compound & system & method & remark & arithmetic mean of the unsigned ⁷¹Ga quadrupole couplings C_Q (eQV_zz/h) at 6 such gallium sites [MHz] & lowest gallium-71 quadrupolar coupling magnitude C_Q across 6 sites where the atom is gallium [MHz] & maximum absolute ⁷¹Ga quadrupolar coupling constant C_Q among 6 sites where that atom is Ga [MHz] & 1σ spread in the absolute ⁷¹Ga quadrupole coupling constant C_Q across 6 sites where the atom is Ga [MHz] \\
\hline
amorphous oxide with a metal composition of In:Ga:Zn = 3:1:1 & metal with a share of the trapped electrons at an O vacancy (charge 0) & r2SCAN meta-GGA & such values missed their lab check; a learned potential made the glass; some sites may ionize in a larger cell & 17.2 & 11.6 & 27.6 & 5.6 \\